We ran HSE06 hybrid DFT on interstitial hydrogen close to the interface between SiO2 and GaN(1-100) (amorphous SiO2 layer, 0.1 Å away from interface 1, bonded to 1 nitrogen atom(s) when the charge is +1 and 1 when it is -1) (remark: one site in one model; the H stays a proton, with its electrons on the stack's own atoms; its depth differs with its charge; this method missed its lab check) and found that its defect effective U parameter centered on charge state 0 is 0.05 eV.